Simulation summary

ClISr (Pnma, no. 62) / G₀W₀@r2SCAN (with r2SCAN's spin-orbit coupling added) / calculated min. direct gap (G0W0, incl. SOC): 5.91 eV / calculated ΔEg (direct minus fundamental, SOC-corrected G0W0): 0.00 eV